Formula & Symmetry & Method & Formation energy per atom [eV/atom] \\
\hline
YZrCu$_{2}$ & No. 225 & TM & -0.04 \\
Y3Hf2ZrP6 & C2/m & BEEF-vdW & -1.47 \\
Be$_{2}$Hg$_{2}$STe$_{3}$ & No. 25 & DFT-PBEsol & -0.24 \\
Al$_{2}$TaNbO$_{8}$ & No. 71 & DFT-PBEsol & -2.93 \\
In$_{3}$Al$_{3}$NP$_{5}$ & No. 156 & PET-OMat-S (machine-learned potential) & -0.32 \\
Ga$_{2}$AlTe$_{3}$ & No. 12 & r2SCAN+D3(BJ) & -0.43 \\
Pt$_{4}$Pd$_{4}$MgCd & No. 12 & optPBE-vdW & -0.28 \\
Li$_{2}$CdGeS$_{3}$Se & No. 8 & DFT-HSE06 & -0.94 \\